Computed values

At the MACE-MPA-0 (machine-learned potential) level, triiron aluminide (Pm-3m) (at 12 GPa) shows an enthalpy relative to the Fm-3m structure of 10.82 meV/atom.
According to revPBE, Pb2ZrSnO6 (P4mm) (at 7.5 GPa) (remark: doubtful: it includes the strain energy of another functional's geometry) has an enthalpy relative to the Fm-3m structure of 0.39 meV/atom.